DFT (PBEsol) run on orthorhombic InGa₂N₂As (Imm2, orthorhombic), (010) facet, t_film = 3.6 Å finished: γ_surf = 0.54 J/m²
HSE06 hybrid DFT run on tetragonal Ca₂BiF (P4/nmm, tetragonal), (001) facet, t_film = 8.8 Å finished: calculated smallest direct gap = 1.495 eV
PET-OMat-S (machine-learned potential) run on rhombohedral In₅N₃P₂ (R3m, rhombohedral) finished: elastic constant C44 = 30.62 GPa, Hill-averaged Poisson ratio = 0.314, Vickers hardness (empirical model) = 5.305 GPa, isotropic aggregate VP = 4.782 km s⁻¹, polycrystalline shear wave velocity = 2.490 km s⁻¹, ΘD (elastic) = 306.2 K
TM run on tetragonal Ca₂RhN₂ (I4/mmm, tetragonal) finished: electronic density of states near the Fermi level (within about 0.4 eV) = 0.661 states/eV per atom
DFT (PBEsol) run on rhombohedral Ta₃C₂ (R3̄c, rhombohedral), (101̄1) facet, t_film = 9.0 Å finished: γ_surf = 3.64 J/m²
DFT-LDA run on orthorhombic Rh₄CuAl₃ (Pmmm, orthorhombic), Pt incorporated on the Rh sublattice (next to 8 Al and 6 Rh), 1/16 substitution finished: electronic density of states near the Fermi level (within about 0.4 eV) = 0.383 states/eV per atom
DFT (PBEsol) run on rhombohedral Cu₄Zn₃ (R3̄, rhombohedral), Ga incorporated on the Zn sublattice, 1/12 substitution finished: substitution energy = -0.13 eV
DFT (PBEsol) run on Fe2CoPtNi2 (P4mm) finished: electronic density of states near the Fermi level (within about 0.2 eV) = 0.972 states/eV per atom, degree of spin polarisation around EF = -59.02 %, polycrystalline shear modulus in the Voigt-Reuss-Hill approximation = 91.39 GPa, isotropic Young's modulus in the Voigt–Reuss–Hill (VRH) scheme = 241.6 GPa, elastic constant C11 = 401.8 GPa, elastic constant C12 = 111.6 GPa
r2SCAN meta-GGA run on orthorhombic Zr₂TiPt₄Si₄ (Immm, orthorhombic) finished: calculated Eg = 0.00 eV
PET-MAD-S 1.6 (machine-learned potential) run on orthorhombic Ca₂Pd₃AuGa₄ (C222, orthorhombic), Al incorporated on the Ga sublattice (site 2 of 3), 1/12 substitution finished: substitution energy = -0.17 eV
HSE12s run on trigonal MgCuAs (P3m1, trigonal), (112̄0) facet, t_film = 6.2 Å (remark: doubtful: it includes the strain energy of another functional's geometry) finished: γ_surf = 0.64 J/m²
vdW-DF3-opt2 run on MoPt3Pd3 (P63/m), (0001) surface, 4.5 Å film finished: γ_surf = 2.06 J/m²